Crystal & Method & Bulk modulus [GPa] \\
\hline
sulphotsumoite (Bi$_{3}$Te$_{2}$S) & PBE+D3(BJ) & 39 \\